First-principles data

[optB88-vdW//r²SCAN+rVV10] Cu (111), bare, reaction Ta(NMe2)5 → Ta(NMe2)4* + NMe2* (Ta(NMe2)5 = pentakis(dimethylamido)tantalum) at a full inhibitor layer of acetic acid (bound by AcOH → C2H3O2* + ½ H2; 6.7 per nm²), less one molecule per cell,, simulation cell cross-section 1.48 nm² (remark: not checked against measurements; a surface atom is drawn up, over an unknown barrier; the inhibitors move aside, over an unknown barrier): reaction energy to the adsorbed products, relative to the separated reactants = 1.68 eV
[r²SCAN+rVV10] H-terminated Si(001)-(2×1) with one P atom in the nearest equivalent surface site not bonded to the reaction site, reaction H* + H* → H2(g) (recombinative desorption) at neighbouring atoms of two dimers in one row (Si-H and Si-H), no H bonded to P, surface unit cell of 2.36 nm² (remark: this method missed its lab check on barriers): barrier height = 2.34 eV, backward barrier from the adsorbed products = 0.08 eV, maximum uphill energy along the full pathway through desorption, from any state to any later one = 2.34 eV
[ωB97M-V with measured sublimation enthalpies] reaction Mo((CH3)3CN)2(N(CH3)2)2(g) + 12 HCOOH(g) → Mo(s) + 24 CO(g) + 27 H2(g) + 2 N2(g) (remark: this method missed its lab check): ΔH(298 K) of reaction = 21.53 eV
[scalar-relativistic LDA] pair of neutral As and Cd atoms in vacuum, lowest electronic state found, relative to the separated-atom limit (remark: not checked against measurements): pair interaction energy at an interatomic distance of 0.7 Å = 749.4 eV, pair interaction energy at an interatomic distance of 0.8 Å = 462.3 eV, pair interaction energy at an interatomic distance of 0.9 Å = 286.2 eV, pair interaction energy at an interatomic distance of 1 Å = 176.1 eV, pair interaction energy at an interatomic distance of 1.1 Å = 109.2 eV, pair interaction energy at an interatomic distance of 1.2 Å = 68.51 eV
[ωB97M-V//ωB97X-D3(BJ)] the gas-phase ion-pair formation e⁻ + MoOCl(NH2) → MoOCl⁺ + NH2⁻ + e⁻ (remark: not checked against measurements; a ground state's spin is unsure): minimum energy thermochemically required for the reaction at 0 K = 11.32 eV
[HSE06 on r²SCAN geometries] non-crystalline InGaZnO₄ formed by cooling at 270 kelvin per picosecond, O atom (bonded to 3 In; 2.77 Å from the defect) at an O vacancy holding two H (charge +2; as one H on metal and a hydroxyl; the missing O was bonded to 2 In and 2 Zn; nearest metals Zn at 1.7 Å, Zn at 1.9 Å, In at 2.9 Å, In at 3.4 Å and Ga at 3.5 Å) (remark: such values missed their lab check; a learned potential made the glass; includes a lasting rearrangement of the glass): ¹⁷O C_Q = 6.89 MHz
[transition-state theory on optB88-vdW//r²SCAN+rVV10 (no better than guessing on published processes)] bare W(110) vs. a-SiO₂ (4.1 OH/nm²), initial uptake of HfCl4 after the inhibitor butyl(dimethylamino)dimethylsilane (100 Pa; a full layer wherever it stays), partial pressure of the precursor: 10 Pa (remark: r2SCAN+rVV10 missed its lab check on sticking probabilities; first steps on ideal surfaces, not a film's selectivity; one patch of a glass that a learned potential made; the limits are for a further step that takes 1 s or no time; the slab has a lower form; this approach missed its lab check on selectivity; uptake on SiO2 may be too high; uptake on W(110) is rough): lower limit of log10 r_uptake(W(110)) − log10 r_uptake(SiO₂) at 150 °C = 1.0, lower limit of log10 r_uptake(W(110)) − log10 r_uptake(SiO₂) at 250 °C = -1.8, lower limit of log10 r_uptake(W(110)) − log10 r_uptake(SiO₂) at 350 °C = -3.7, upper bound on log10 of the uptake-rate ratio, W(110) to SiO₂, at 150 °C = 3.3, upper bound on log10 of the uptake-rate ratio, W(110) to SiO₂, at 250 °C = 3.5, upper bound on log10 of the uptake-rate ratio, W(110) to SiO₂, at 350 °C = 3.5
[rev-vdW-DF2 with spin-orbit coupling] a parallel bilayer of MoSe2 in AbA BcB stacking, sites lettered from the bottom, anions in capitals, doped by two symmetric gates, carriers at 300 K, atoms held fixed, steps are vacuum above minus below, each extrapolated to the plane midway between the outermost atoms (remark: the same calculation in r2SCAN+rVV10 missed its lab check): potential step at an electron density of 3×10¹³ cm⁻² = -26.5 mV
[rev-vdW-DF2//r²SCAN+rVV10] (2×1)-reconstructed Si(001) slab with the remaining surface sites capped by Cl atoms, reaction SiHCl3(g) → SiCl3* + H* (dissociative adsorption) at the two atoms of one dimer (bare Si and bare Si), slab area 2.36 nm² per cell (remark: r2SCAN+rVV10 missed its lab check on barriers): E_a (from the adsorbed state) = 0.73 eV, ΔE_TS (vs. separated reactants) = 0.07 eV, E_a,rev = 2.13 eV, overall barrier E_b (biggest climb from any state to a downstream state in the energy diagram) = 0.73 eV
[transition-state theory on rev-vdW-DF2//r²SCAN+rVV10] W (110), bare, reaction Hf(NEtMe)4 → C12H31HfN4* + H* (by C-H scission; Hf(NEtMe)4 = tetrakis(ethylmethylamido)hafnium) at a full inhibitor layer of butanal (bound by butanal → C4H7O* + ½ H2; 4.0 per nm²), less one molecule per cell,, 1.48 nm² periodic slab, gas held at 10 Pa (remark: not checked against measurements; with estimated vibrations): Arrhenius activation energy E_a with the adsorbed state as initial state, T = 250 °C = 0.62 eV, log10 of the rate constant from the adsorbed state in s⁻¹ at 250 °C = 3.4, decadic logarithm of the reaction probability per incident molecule at 250 °C = -9.2
[DD-r²SCAN] wurtzite GaN (P63mc), Ga on N's site, net spin 2 μB at charge 0 and 1 μB at charge -1 (remark: such values missed their lab check): photon energy of vertical emission on electron capture at charge 0, if radiative = 0.27 eV, vertical defect-to-conduction-band transition energy, initial charge -1 = 1.36 eV, E_em for hole capture at q = -1 (vertical, if radiative) = 2.33 eV, Franck-Condon photoionization energy for hole release from charge 0 = 3.42 eV
[transition-state theory on RPBE//r²SCAN+rVV10] clean Ge(001)-2x1, reaction NH3(g) → NH2* + H* (dissociative adsorption) at neighbouring atoms of two dimers in one row (bare Ge and bare Ge), periodic surface cell, 2.56 nm² (remark: r2SCAN+rVV10 missed its lab check on barriers): base-10 logarithm of the per-site rate (s⁻¹, per free site) of barrier crossing from the gas at 1 Torr and 300 °C = -3.5, base-10 logarithm of the per-site rate (s⁻¹, per free site) of barrier crossing from the gas at 1 Torr and 400 °C = -2.7, base-10 logarithm of the per-site rate (s⁻¹, per free site) of barrier crossing from the gas at 1 Torr and 500 °C = -2.1, base-10 logarithm of the rate constant (s⁻¹) at 300 °C, with the adsorbed state as the initial state = 2.1, base-10 logarithm of the rate constant (s⁻¹) at 400 °C, with the adsorbed state as the initial state = 3.5, base-10 logarithm of the rate constant (s⁻¹) at 500 °C, with the adsorbed state as the initial state = 4.7
[transition-state theory on HSE06-D3(BJ)//r²SCAN+rVV10] amorphous TiO₂ surface with an OH density of 4.1 nm⁻², reaction O-H* + MoOF4 → O-MoOF3* + HF, 1.46 nm² periodic slab, gas held at 10 Pa (remark: r2SCAN+rVV10 missed its lab check on sticking probabilities; one patch of a glass that a learned potential made): Arrhenius activation energy E_a with the adsorbed state as initial state, T = 250 °C = 0.51 eV, log10 of the rate constant from the adsorbed state in s⁻¹ at 250 °C = 7.8, log10(k_rev/s⁻¹) at 250 °C = 10.6, decadic logarithm of the reaction probability per incident molecule at 250 °C = 0.0
[r2SCAN meta-GGA] Nb₂AlC MAX phase, cell and coordinates from the r²SCAN meta-GGA: ⟨v_F⟩ = 6.11 ×10⁵ m/s
[rev-vdW-DF2] the transition state for diffusion of H into the stepped Ir(211) surface, the most weakly bound atom of an adsorbed layer of 9.6 H atoms/nm² (7 per cell), with the others left on the surface, between its most stable site on the surface and that up to 2.15 Å deep: H vib. freq. (fixed host, lower of 2 modes ⊥ to path) = 1564 cm⁻¹, larger of the two hydrogen normal-mode frequencies transverse to the reaction path with the host immobilized = 1657 cm⁻¹
[r²SCAN+rVV10] Cl-covered GaAs(110) at a coverage of 11.8 Cl atoms/nm², starting from the clean surface, 1.35 nm^2 surface supercell (remark: a rebuilt layer, which a real surface needn't reach): number of broken back bonds per cell = 17
[r2SCAN meta-GGA] SnS-type monolayer SnS, +1% equibiaxial strain, relaxation seeded with a polar structure (remark: not checked against measurements): armchair-direction 2D stress (positive in tension) = 0.28 N/m, 2D normal stress along the zigzag axis (tension positive, compression negative) = 0.53 N/m
[PBE0-D3(BJ)//ωB97X-D3(BJ)] gas-phase dissociative ionization e⁻ + iPrCpH → C5H5 (SMILES [C]1=CC=CC1) + iPr⁺ + 2 e⁻, parent molecule: 1-isopropylcyclopentadiene: minimum energy thermochemically required for the reaction at 0 K = 11.68 eV
[CCSD(T)//ωB97X-D3(BJ)] gaseous Al(EtCp), name: (ethylcyclopentadienyl)aluminium (remark: not checked against measurements): vertical IP = 7.79 eV, adiabatic IP = 7.46 eV
[B2GP-PLYP-D3(BJ)//ωB97X-D3(BJ)] the gas-phase dissociation AlCl2(OH) → AlCl2 + OH (remark: not checked against measurements): BDE(0 K) = 5.39 eV
[r²SCAN+rVV10] GaSb, Mo in an interstitial position (remark: the spin is unsure; a lower state may be missing): no. of unpaired e⁻ (charge +1) = 1, no. of unpaired e⁻ (charge 0) = 0.0, Mo local moment for q = +1 (PAW sphere) = 0.73 μ_B
[HSE06 on r²SCAN geometries] amorphous In-Zn oxide (In:Zn = 1:3), O atom (bonded to 2 In and 2 Zn; 2.86 Å from the defect) at an O vacancy (charge +2; the missing O was bonded to 2 In and 1 Zn; nearest metals In at 2.3 Å, Zn at 2.3 Å, In at 2.7 Å, Zn at 2.8 Å and Zn at 2.9 Å) (remark: such values missed their lab check; a learned potential made the glass; the sign means little, as η is near 1): ¹⁷O C_Q = -2.48 MHz
[RPBE] cubic Co (Fm3̄m), F–vacancy complex, FM, F coordinated by 9 Co, including the vacancy formation energy, relative to F₂ gas (remark: not checked against measurements): energy of solution ΔE_sol (ZPE not included) = 0.78 eV, zero-point-corrected energy of solution ΔE_sol = 0.79 eV
[DFT (PBEsol)] amorphous CoAl, melt-quenched, begun with parallel moments (remark: a learned potential made the glass): density (ρ) = 5.88 g/cc, volume change from the Pm-3m crystal with as many atoms (uncertain by 0.5 points or more) = 8.2 %